We ran PBEsol on HSE06 geometries on C on O's site next to Lu on Hf's site in monoclinic HfO2 in P21/c (charge 0, spin 1/2, on the O site with 3 Hf at a mean 2.08 Å, about C1 symmetry, nucleus: Hf with 7 O at 2.05 to 2.22 Å, 3.07 Å from the atom with the most spin) and found that its Voronoi atomic spin population ρ is 0.010 electrons. We ran DD-PBE0 on HSE06 geometries on a vanadium-on-Si substitution next to the H interstitial in 4H-silicon carbide in P63mc (4H polytype, charge -2, spin 1, on the quasi-cubic site of Si, about Cs symmetry, nucleus: Si with 4 C at 1.83 to 1.93 Å and 1 H at 1.87 Å, 2.94 Å from the atom with the most spin, mean of 2 alike) and found that its Voronoi atomic spin population ρ is 0.011 electrons.